Computed values

## Al1 In4 N2 Sb3 [R3m, No. 160]
MS1 results
density of states within about 0.2 eV of the Fermi level: 0.220 states/eV per atom